Computed values

cubic Rh₂MnIn (Fm-3m) was studied in DFT (r2SCAN), where its states at the Fermi level equals 0.33 per eV per atom.
tetragonal Ti₄N₃ (I4/mmm) was studied in DFT (r2SCAN), where its states at the Fermi level equals 0.52 per eV per atom.